At the r2SCAN level, a neutral vacant La site (13-fold site) in La9Co2Sn3 intermetallic [P-3m1, no. 164] (28 atoms per supercell) shows a maximum host-atom displacement of 0.495 Å.

At the SCAN+rVV10 level, a Ge dopant on a B site in LiBaBO3 [P21/c, no. 14] (sublattice concentration 1/8) shows a net spin magnetisation per cell of 1 Bohr magnetons and a highest spin moment of any atom of 0.267 Bohr magnetons.

At the HSE06 level, a (10-10) slab of Nb2Co3Al intermetallic [P63/mmc, no. 194] (12.6 Å thick) shows a theoretical energy band gap of 0.00 eV.

At the vdW-DF-C09 level, the (001) surface of Ca3InN3 [Cmcm] (5.0 Å film) shows an ionization potential of 3.27 eV.

At the HSE06 level, a (110) slab of Fe2IrAl3 intermetallic [P4/mmm, no. 123] (4.1 Å thick) (remark: doubtful) shows a DOS near E_F (about ±0.2 eV) of 0.245 states/eV per atom.

According to HSE06, a (100) slab of orthorhombic perovskite SrNbO3 (11.3 Å thick) has a theoretical energy band gap of 0.00 eV.

At the PET-MAD-S 1.6 (machine-learned potential) level, ordered Cs0.2Rb0.8Br [Immm, no. 71] shows an isotropic shear modulus μ (Hill approximation) of 7.05 GPa, an isotropic Young's modulus in the Voigt–Reuss–Hill (VRH) scheme of 17.68 GPa, a ν_H of 0.255, a longitudinal wave velocity of the polycrystalline aggregate of 2.524 km s⁻¹, an aggregate shear-wave velocity V_S of 1.448 km s⁻¹ and a θ_D^el of 136.5 K.

At the r2SCAN+rVV10 level, a neutral interstitial F atom in W6PCl17 [Imm2, no. 44] (24 atoms per supercell) (remark: doubtful: the result may have an error that comes from the set-up or the analysis) shows a highest spin moment of any atom of 0.656 Bohr magnetons.